Calculated properties

r2SCAN meta-GGA run on beta-gallium oxide (#12), interstitial Au (Auᵢ) finished: QTAIM charge of the Au atom with the defect in the +3 charge state = 1.07 e, QTAIM charge of the Au atom with the defect in the +1 charge state = 0.32 e